Computed values

Crystal; Space group; Theory; Remark; Result
NiRhNbO6; P42nm, #102; r2SCAN+U; -; calculated band gap 0.3 eV
La2NF2; P-3m1; r2SCAN+rVV10; -; "reflectivity for light of wavelength 450 nm 14 %; reflectivity for light of wavelength 550 nm 8 %; reflectivity for light of wavelength 633 nm 17 %; reflectivity for light of wavelength 650 nm 22 %"
BaAcFeO4; I4mm, #107; r2SCAN+U; -; "Vzz(Ba) -4.18 ×10²¹ V/m²; EFG asymmetry parameter η at the Ba site 0.00; magnitude of the Ba quadrupole coupling constant 23.9 MHz; highest NQR transition frequency for Ba 11.9 MHz; Vzz(Fe) 3.19 ×10²¹ V/m²; EFG asymmetry parameter η at the Fe site 0.01"
CuGaIBr3; P1, #1; r2SCAN+rVV10; -; "calculated minimum direct band gap 2.10 eV; calculated band-gap energy (incl. SOC) 2.06 eV"
EuAg4Sb2; R-3m, #166; r²SCAN; -; "shortest Ag–Sb distance 2.80 Å; shortest Eu–Sb distance 3.30 Å"
V6Rh5Pt; Immm, #71; r²SCAN; metallic, and in good metals electrons carry most of the heat; "B/G ratio 1.98; vl 5.95 km s⁻¹; shear wave velocity 3.26 km s⁻¹; average elastic wave velocity vm 3.64 km s⁻¹; Debye characteristic temperature 453 K; minimum lattice thermal conductivity 1.2 W m-1 K-1"
Rb4FeSbCl12; P4/mmm; r2SCAN+U+rVV10; -; hole eff. mass (ab plane) 1.6 m_0
Zr3Ag2Ga4; C2/m, #12; r²SCAN; -; DOS at the Fermi level 0.43 per eV per atom
KNaWBr6; P-31c, #163; r2SCAN+U+rVV10; -; "average QTAIM atomic volume of K 21.8 Å³; average QTAIM atomic volume of Na 9.6 Å³; average QTAIM atomic volume of W 14.5 Å³; average QTAIM atomic volume of Br 40.8 Å³"
LiCd4Ge5O14(OH); P-1, #2; r²SCAN; -; "dE_g/dP 19.9 meV/GPa; calculated bandgap volume deformation potential αV -1.72 eV; calculated logarithmic volume derivative of the minimum direct bandgap -1.80 eV; incompressibility K 86.5 GPa"
Y6ZnSi2; Immm, #71; r²SCAN; -; "absorption cross section per unit volume of a small sphere in water from 400 to 700 nm 18 μm²/μm³; absorption cross section per unit volume of a small sphere in water from 700 to 1350 nm 6.1 μm²/μm³"
Rb2KCaF5; P4/mmm, #123; r²SCAN; -; cell volume per atom 20 Å³ per atom
BaScGa2; P4/mmm; r²SCAN; -; "per-atom electron population of the occupied Ba(5p) states 5.9; Ba 5p-band center vs. EF (occupied states) -14.12 eV; per-atom electron population of the occupied Sc(3d) states 1.8; Sc 3d-band center vs. EF (occupied states) -1.77 eV; per-atom electron population of the occupied Ga(4s) states 1.4; Ga 4s-band center vs. EF (occupied states) -5.98 eV"
alpha-MoB2; P6/mmm; r²SCAN; -; "shortest B–B distance 1.74 Å; shortest Mo–B distance 2.41 Å"
TlBa2TaO6; I4/m, #87; HSE06; -; "calculated minimum direct band gap 3.99 eV; calculated band-gap energy (incl. SOC) 3.70 eV; calculated Eg^dir (with SOC) 4.00 eV"
Sc2Cr2C3; C2/m, #12; r²SCAN; -; "stiffness coefficient c44 81.7 GPa; stiffness coefficient c55 82.7 GPa; stiffness coefficient c66 108 GPa; stiffness coefficient c15 -17.3 GPa; stiffness coefficient c25 15.9 GPa; stiffness coefficient c35 14.1 GPa"
Ir2In2Ga; Immm, #71; r²SCAN; -; "Ir-5d N(EF) per eV per Ir atom 0.44; In-5s N(EF) per eV per In atom 0.045; In-5p N(EF) per eV per In atom 0.23; Ga-4s N(EF) per eV per Ga atom 0.047; Ga-4p N(EF) per eV per Ga atom 0.14"
Tl2CeUS4; P2/m, #10; HSE06; -; calculated band gap 1.4 eV
LaGa4; Imma, #74; r²SCAN; -; "La-5d N(EF) per eV per La atom 0.42; La-4f N(EF) per eV per La atom 0.16; Ga-4s N(EF) per eV per Ga atom 0.091; Ga-4p N(EF) per eV per Ga atom 0.27"
Ti2TaMo2; R-3m, #166; r²SCAN; -; "L* 78; CIELAB a* (+ red, − green) 1; b* (CIELAB color) 1; chroma in the CIE L*a*b* colour space 1"
Sr2CuCl6; P21/c, #14; HSE06; -; calculated band gap 2.8 eV
Hg3VO2F6; C2/m, #12; r2SCAN+U+rVV10; -; "spin splitting between the valence band edges 1.06 eV; opposite-spin conduction band edge above the CBM 0.03 eV"
BaSrPd4In2; P-6m2, #187; r²SCAN; -; DOS at the Fermi level 0.49 per eV per atom
PtI3; C2/c, #15; r2SCAN+rVV10; -; "B/G ratio 1.52; vl 2.42 km s⁻¹; shear wave velocity 1.43 km s⁻¹; average elastic wave velocity vm 1.58 km s⁻¹; Debye characteristic temperature 147 K; minimum lattice thermal conductivity 0.28 W m-1 K-1"
KCr(SeO4)2; C2/m; r²SCAN; -; "E_hull 0.0 meV atom⁻¹; cohesive energy (E_coh) 3.99 eV per atom; calculated density 3.57 g/cc"
TlTbSe2; R-3m, #166; r2SCAN+rVV10; -; "Vzz(Tl) -6.09 ×10²¹ V/m²; EFG asymmetry parameter η at the Tl site 0.00; Vzz(Se) 2.56 ×10²¹ V/m²; EFG asymmetry parameter η at the Se site 0.00"
NbRh6Ir2; C2/m; r²SCAN; -; "per-atom electron population of the occupied Nb(4d) states 4.1; Nb 4d-band center vs. EF (occupied states) -3.28 eV; per-atom electron population of the occupied Rh(4d) states 8.2; Rh 4d-band center vs. EF (occupied states) -3.06 eV; per-atom electron population of the occupied Ir(5d) states 7.8; Ir 5d-band center vs. EF (occupied states) -3.45 eV"
Ba4Pd3Zn; Pmm2, #25; r²SCAN; metallic, and in good metals electrons carry most of the heat; "B/G ratio 2.39; vl 2.64 km s⁻¹; shear wave velocity 1.37 km s⁻¹; average elastic wave velocity vm 1.53 km s⁻¹; Debye characteristic temperature 144 K; minimum lattice thermal conductivity 0.30 W m-1 K-1"
Sr3Ni2Si3; Cmcm, #63; r²SCAN; -; DOS at the Fermi level 0.59 per eV per atom
YMgSc4Se8; R3m, #160; r2SCAN+rVV10; -; DOS at the Fermi level 0.43 per eV per atom
NiRh4Ga3; R-3m, #166; r²SCAN; -; "saturation magnetic polarisation Js 0.17 T; degree of spin polarisation at the Fermi energy -63 %"
Sr8AuP5; I-4; r2SCAN + spin-orbit coupling; -; "spin splitting ΔEVB 33 meV; SOC-induced conduction-band spin splitting 150 meV"